First-principles data

transition-state theory on HSE06-D3(BJ)//r2SCAN+rVV10 run on methylated amorphous SiO2 with 2.8 Si-CH3/nm² and 1.4 OH/nm² (model of SiOCH), reaction Mo(PhEt)2 → Mo(PhEt)* + PhEt (Mo(PhEt)2 = bis(ethylbenzene)molybdenum), lateral cell area 1.45 nm², under 10 Pa of gas (remark: not checked against measurements; one patch of a glass that a learned potential made; the slab may have a lower form) finished: Arrhenius activation energy of desorption of the gaseous product (250 °C) = 0.68 eV, log10 of the rate constant of desorption of the gaseous product in s⁻¹ (250 °C) = 11.2
transition-state theory on optB88-vdW//r2SCAN+rVV10 run on amorphous TiO2 at an OH density of 4.1 per nm² on which Ru(cymene)(chd) has bound as O-Ru(cymene)(chd·H)* by taking H from a surface O-H*, reaction Ru(cymene)(chd·H)* + H2 → RuH(cymene)* + chd·H2, lateral cell area 1.46 nm², under 10 Pa of gas (remark: not checked against measurements; one patch of a glass that a learned potential made) finished: Arrhenius activation energy of desorption of the gaseous product (250 °C) = 0.94 eV, log10 of the rate constant of desorption of the gaseous product in s⁻¹ (250 °C) = 7.9
transition-state theory on rev-vdW-DF2//r2SCAN+rVV10 run on θ-TaN(0001), with a full layer of NH in the places of the next N, reaction N-H* + Ru(EtCp)2 → N-Ru(EtCp)* + EtCpH (Ru(EtCp)2 = bis(ethylcyclopentadienyl)ruthenium), lateral cell area 0.89 nm², under 10 Pa of gas (remark: not checked against measurements; its electronic state is in doubt) finished: Arrhenius activation energy of desorption of the gaseous product (250 °C) = 0.54 eV, log10 of the rate constant of desorption of the gaseous product in s⁻¹ (250 °C) = 11.9
transition-state theory on r2SCAN+rVV10 run on amorphous Si3N4 with 4.3 NH2 and 4.3 NH per nm², reaction [C2H4S2]H* + Hf(NMe2)4 → [C2H4S2]Hf(NMe2)3* + HNMe2 (Hf(NMe2)4 = tetrakis(dimethylamido)hafnium) at a full inhibitor layer of 1,2-ethanedithiol (bound by ethanedithiol + NH2* → C2H5S2* + NH3; 3.4 per nm²), 1.16 nm² cell, gas at 10 Pa (remark: not checked against measurements; its edge-sharing tetrahedra may be unusually reactive; one patch of a glass that a learned potential made; the reference layer relaxed to a lower form; the slab has a lower form; with estimated vibrations) finished: Arrhenius activation energy of desorption of the gaseous product (250 °C) = 0.63 eV, log10 of the prefactor of desorption of the gaseous product in s⁻¹ (250 °C) = 18.8, log10 of the rate constant of desorption of the gaseous product in s⁻¹ (250 °C) = 12.7
transition-state theory on r2SCAN+rVV10 run on clean W(110), reaction C4H9S* + H2 → BuSH + H* at a full inhibitor layer of butanethiol (bound by BuSH → C4H9S* + ½ H2; 6.1 per nm²), lateral cell area 1.48 nm², under 10 Pa of gas (remark: this method missed its lab check on layers' densities and losses) finished: Arrhenius activation energy of desorption of the gaseous product (250 °C) = 1.42 eV, log10 of the prefactor of desorption of the gaseous product in s⁻¹ (250 °C) = 18.5, log10 of the rate constant of desorption of the gaseous product in s⁻¹ (250 °C) = 4.8
transition-state theory on HSE06-D3(BJ)//r2SCAN+rVV10 run on amorphous Ta2O5 with 4.7 OH per nm², reaction O-H* + SiMe3(NMe2) → O-SiMe3* + HNMe2 (SiMe3(NMe2) = (dimethylamino)trimethylsilane), 1.27 nm² cell, gas at 10 Pa (remark: not checked against measurements; one patch of a glass that a learned potential made; the slab has a lower form) finished: Arrhenius activation energy of desorption of the gaseous product (250 °C) = 0.41 eV
transition-state theory on rev-vdW-DF2//r2SCAN+rVV10 run on TiN(100) (clean surface), reaction [CH3O]* + Mo(CO)6 → [CH3O]Mo(CO)5* + CO at a full inhibitor layer of trimethoxy(propyl)silane (bound by Si(nPr)(OMe)3 → SiC5H13O2* + CH3O*; 1.7 per nm²), less one molecule per cell,, lateral cell area 1.78 nm², under 10 Pa of gas (remark: not checked against measurements; an upper limit; other bonds change too; with estimated vibrations) finished: Arrhenius activation energy of desorption of the gaseous product (250 °C) = 1.08 eV, log10 of the rate constant of desorption of the gaseous product in s⁻¹ (250 °C) = 7.0
transition-state theory on ωB97M-V//r2SCAN+rVV10 run on a-HfO2 (6.7 OH/nm²), reaction [C6H6N]* + Hf(OiPr)4 → OiPr* + [C6H6N]Hf(OiPr)3 (Hf(OiPr)4 = tetraisopropoxohafnium) at a full inhibitor layer of aniline (bound by aniline + OH* → C6H6N* + H2O; 4.2 per nm²), less one molecule per cell,, lateral cell area 1.19 nm², under 10 Pa of gas (remark: not checked against measurements; in the adsorbed product the ligand only bridges to the surface; one patch of a glass that a learned potential made; the separated products may be too high; with estimated vibrations) finished: Arrhenius activation energy of desorption of the gaseous product (250 °C) = 1.54 eV, log10 of the rate constant of desorption of the gaseous product in s⁻¹ (250 °C) = 7.2